Calculated properties

face-centered cubic Ru | r²SCAN | average DOS within approximately ±0.2 eV of the Fermi level: 1.026 states/eV per atom | average Fermi velocity: 7.194 10⁵ m/s | G_Hill: 195.1 GPa | E_Hill: 489.6 GPa | elastic stiffness coefficient c11: 503.3 GPa | elastic stiffness coefficient c12: 247.7 GPa [lab value: Ru (P63/mmc): shear modulus = 172.7 GPa, Young's modulus = 414 GPa (annealed)]